* 4H-silicon carbide, As–Cl complex (As_{Si}–Cl_{C}), 4H polytype, charge -1, spin 1/2, on the hexagonal site of C and the hexagonal site of Si, about C1 symmetry, nucleus: Cl with 2 Si at 2.12 to 2.40 Å, part of the defect, 2.4 Å from the atom with the most spin: DD-PBE0 on HSE06 geometries (remark: the isotropic part lacks core polarization) a_iso(³⁵Cl) 16.8 MHz, anisotropic HFCC b for ³⁵Cl (A∥ = a_iso + 2b) 2.92 MHz
* β-gallium(III) oxide (C2/m), Ca–Cl complex (Ca_{Ga}–Cl_{O}), charge +2, spin 1, on the Ga site with 4 O at a mean 1.84 Å and the O site with 3 Ga at a mean 1.91 Å, about C1 symmetry, nucleus: Cl with 2 Ga at 2.36 Å and 1 Ca at 2.60 Å, part of the defect, 3.13 Å from the atom with the most spin: DFT-HSE06 (remark: the isotropic part lacks core polarization; in a test radical the isotropic part was over 25% off the all-electron value) a_iso(³⁵Cl) 0.16 MHz, anisotropic HFCC b for ³⁵Cl (A∥ = a_iso + 2b) 0.76 MHz
* monoclinic zirconium dioxide, Cl–Ge complex (Cl_{O}–Ge_{Zr}), charge 0, spin 1/2, on the O site with 3 Zr at a mean 2.09 Å, about C1 symmetry, nucleus: Cl with 1 Ge at 2.43 Å, 2 Zr at 2.44 to 2.53 Å and 2 O at 2.71 to 2.72 Å, part of the defect, 2.43 Å from the atom with the most spin: DFT-HSE06 (remark: this charge is never the stable one; the isotropic part lacks core polarization; in a test radical the isotropic part was over 25% off the all-electron value) a_iso(³⁵Cl) 96.1 MHz, anisotropic HFCC b for ³⁵Cl (A∥ = a_iso + 2b) 13.1 MHz
* alpha-Al2O3 (R-3c), Cl on O's site next to Ga on Al's site, charge +2, spin 1/2, about C1 symmetry, nucleus: Cl with 3 Al at 2.14 to 2.27 Å and 1 Ga at 2.33 Å, part of the defect, 2.76 Å from the atom with the most spin: DD-PBE0 on HSE06 geometries (remark: the isotropic part lacks core polarization) a_iso(³⁵Cl) -0.21 MHz, anisotropic HFCC b for ³⁵Cl (A∥ = a_iso + 2b) 1.71 MHz